Formula  Space group  Case  Method  Remark  Result
bare AlN(10-10)  -  Co atom (bonded to 7 C, and to Al of the surface) of intact adsorbed CoCp(CO)2, coverage 1.08 per nm²  PBEsol ΔSCF on r2SCAN+rVV10 geometries  its lab check passed, but had no case like this; its calibration, in a metal, may not carry over; less sure for a transition metal in a compound  Co 2p3/2 binding energy (referenced to the vacuum level of the adsorbate-free surface, calibrated to one measured line) 785.50 eV
hydroxylated monoclinic-phase HfO₂ (001), bridging OH density 7.6 per nm²  -  ordered monolayer of the silanetriol C12H28O3Si (O-H* + R-Si(OH)3 → O-Si(OH)2R* + H2O, R = dodecyl), 3.79 molecules per nm², 1 per cell  BEEF-vdW on rev-vdW-DF2 geometries  not checked against measurements; the silanes aren't cross-linked  average reaction energy per adsorbate (uncoated surface and gas as reference, negative = favourable) -1.34 eV
Hf  P6₃/mmc, #194  in shear on (10-10) along [-12-10], other stresses relaxed  RPBE  not checked against measurements  engineering shear strain γm corresponding to the stress maximum 10.5 %
amorphous Ga-Zn oxide (Ga:Zn = 2:1)  -  Ga atom (bonded to 4 O at 1.82 to 1.92 Å), defect-free, quenched sample 3  r2SCAN with semicore states  such values missed their lab check; a learned potential made the glass  ⁷¹Ga NMR quadrupolar coupling parameter C_Q 23.1 MHz
the second intermediate in the aqueous cleavage of the Si-O bond of Si(OSiH3)2(OH)-OH (a cluster model of SiO2) by H2PO4⁻  -  3 further explicit waters, etchant at 1 mol/L, associative path; at this point: adduct  ωB97M-V/SMD//B3LYP-D4  -  Si(central)–O(leaving) Wiberg index 0.35; IAO-derived charge of the silicon center 1.87 e; IAO atomic charge on the departing O atom -0.73 e
rutile GeO2 (P42/mnm) with F on 2.08% of the O sites (1.5×10²¹ cm⁻³)  -  periodic array of neutral dopants, at the undoped r2SCAN lattice, no spin-orbit coupling  LAK on r2SCAN geometries  the same calculation in HSE06 missed its lab check  Fermi level with the valence band maximum set to zero 4.039 eV; optical band gap widening 1.408 eV; optical (conductivity) effective mass of electrons 0.497 m_e; ωp (unscreened) 2.03 eV
Cr-doped wurtzite GaN with Cr on 4.17% of cation sites  -  stress-free, one quasi-random Ga46Cr2N48 cell  r2SCAN+rVV10  the same calculation in HSE06 missed its lab check  calculated band-gap energy (counting any defect levels) 0.6 eV
Ag_i in amorphous Ir₄₅Ta₅₅  -  relaxed from the largest voids, mean over sites  PBEsol on r2SCAN geometries  the same calculation in r2SCAN missed its lab check; a learned potential made the glass; other atoms move most in some hops; single hops understate the barrier to diffusion  lowest barrier for a single hop 2.19 eV